Computed values

compound  space group  functional  modulus of rigidity [GPa]  Young's modulus [GPa]
MoRhSi2  #4  r²SCAN  95  247
Mg2CrN3  #2  r²SCAN  102  249